DFT results

When nitrogen at the sulfur position (N_S) in cooperite (PtS) (+1.5% biaxial strain in the (001) plane, 1/16 doping) is calculated with vdW-DF-C09 (remark: doubtful: it includes the strain energy of another functional's geometry), the ΔE_sub is 2.71 eV.